formula; symmetry; system; functional; remark; result
ZnInGaO4 (indium gallium zinc oxide); R3m, rhombohedral; Y(Ga), ordered structural model, uncharged defect, orientation-averaged; PBEsol (partly with r2SCAN force constants) + T-matrix and Boltzmann transport; "the same calculation in r2SCAN missed its lab check; the real, disordered material conducts heat much less well"; threshold defect concentration (lowering the lattice thermal conductivity at 300 K by 10%) 1.1e+20 cm⁻³
amorphous SiO2 bearing 4.1 OH groups per square nanometer; -; "C atom (in C8H20HfO4; bonded to 2 H, O and C; C-O 1.45 Å, C-C 1.51 Å) of reacted Hf(OEt)4 (split into C6H15HfO3 (on O) and C2H5O (on Si)), surface coverage 0.34 nm⁻²"; PBEsol ΔSCF on r2SCAN+rVV10 geometries; "its lab check passed, but had no case like this; one small patch, and a learned potential made the glass; the surface is metastable, as it has a lower form; other products may be lower"; core-level C 1s binding energy (from the vacuum level of the adsorbate-free surface, calibrated to one measured line) 292.11 eV
reaction Ru(C6H6)(chd)* + O* → Ru(cyclo[CH2CHCHCHCHCH])(C6H6)* + OH* on Ru(0001) precovered with 7.5 O per nm²; -; 1.59 nm² cell, chd: 1,3-cyclohexadiene; RPBE//rev-vdW-DF2; -; activation barrier from the separately adsorbed reactants 0.93 eV
polar o-phase (Pca21) HfO2 (101) film with 8 layers of metal ions and vacuum on both sides; -; polar axis ∥ c, 1×2 cell (73 Å²), OH⁻ adsorption on the (+) face and H⁺ adsorption on the (−) face, 3 each per cell; r2SCAN+rVV10; "not checked against measurements; sensitive to the arrangement of H; the k-mesh can miss a band edge"; "electron affinity (from the bulk band edge, polarization's positive face) 1.71 eV; electron affinity (from the bulk band edge, polarization's negative face) 0.88 eV"
reaction of adsorbed NH3 with adsorbed O to form adsorbed NH2 and adsorbed OH on the Si-terminated (111) facet of CoSi2; -; -; r2SCAN+rVV10//rev-vdW-DF2; "the same calculation in rev-vdW-DF2 missed its lab check; a lower minimum lies just before the saddle; the top lies below the separated reactants or products"; activation barrier from the separately adsorbed reactants -0.36 eV